DFT results

a free-standing (11-20) film of 8 cation layers cut from α (corundum, R-3c) Al2O3, indexed on a 4.8 × 4.8 × 13.0 Å cell, bare | r2SCAN on r2SCAN+rVV10 geometries (remark: not checked against measurements) | surface formation energy (mean of both faces): 2.29 J m-2 | energy relative to the bulk α (corundum, R-3c) phase: 317.4 meV per cation | absolute value of the vacuum-level discontinuity across the film: 0.00 eV
freestanding polar orthorhombic (Pmn2_1) HfO2 (110) slab with 3 cation layers, indices based on a 3.4 × 5.1 × 3.8 Å unit cell, bare surfaces | one-shot HSE06 on r2SCAN+rVV10 orbitals and geometries (remark: not checked against measurements) | surface formation energy (mean of both faces): 1.29 J m-2 | E − E(bulk monoclinic P21/c): 764.8 meV per cation | total energy of the corresponding bulk phase relative to the bulk m-phase (P21/c): 136.2 meV per cation
polar o-phase (Pca21) ZrO2 (001) film with 6 layers of metal ions and vacuum on both sides, polar axis c, in-plane lattice relaxed, with areas as cut, with 1 × (OH⁻ added on the positive face and H⁺ added on the negative face) per 27 Å² cell | one-shot HSE06 on r2SCAN+rVV10 orbitals and geometries (remark: not checked against measurements) | surface formation energy (mean of both faces, relative to the crystal and free H2O at 0 K): 1.13 J m-2 | energy with respect to the bulk monoclinic (P21/c) phase and isolated H2O at 0 K: 377.1 meV per cation | total energy of the corresponding bulk phase relative to the bulk m-phase (P21/c): 62.4 meV per cation
β-Ga2O3(100) slab in vacuum (6 cation layers, bulk space group C2/m), indices based on a 12.2 × 3.0 × 5.8 Å unit cell, 2×1 supercell, coverage of 4 H2O per 35 Å² on each side | r2SCAN on r2SCAN+rVV10 geometries (remark: the same calculation in r2SCAN+rVV10 missed its lab check) | surface formation energy (mean of both faces, relative to the crystal and free H2O at 0 K): -0.64 J m-2 | ΔE_ads per H2O vs. the bare slab (exothermic if negative): -0.726 eV
platinum silicide (101) (Pnma, no. 62), outer planes as cut: Si/Si/Pt/Pt at depths of 0.0/0.7/0.8/0.9 Å, axes: 5.7 × 3.6 × 6.0 Å | RPBE//rev-vdW-DF2 (remark: not checked against measurements) | surface formation energy: 1.11 J m-2
free-standing wurtzite (P6_3mc) AlN(11-20) slab with 10 cation layers, adsorbate density 3 H2O/27 Å² on each face | one-shot HSE06 on r2SCAN+rVV10 orbitals and geometries (remark: the same calculation in r2SCAN+rVV10 missed its lab check) | surface formation energy (mean of both faces, relative to the crystal and free H2O at 0 K): -2.12 J m-2 | ΔE_ads per H2O vs. the bare slab (exothermic if negative): -2.538 eV
Rh2Si (001) (Pnma, no. 62), outer planes as cut: Rh/Si/Rh/Rh at depths of 0.0/0.3/0.9/1.7 Å, axes: 5.5 × 3.9 × 7.4 Å | r2SCAN+rVV10//rev-vdW-DF2 (remark: not checked against measurements) | surface formation energy: 2.65 J m-2
anatase TiO2 (100) (bulk I41/amd, free-standing slab, 8 cation layers), biaxial strain ε = -2%, bare surfaces | PBEsol on r2SCAN+rVV10 geometries (remark: not checked against measurements) | surface formation energy (mean of both faces, relative to the equally strained crystal): 0.65 J m-2 | absolute value of the vacuum-level discontinuity across the film: 0.00 eV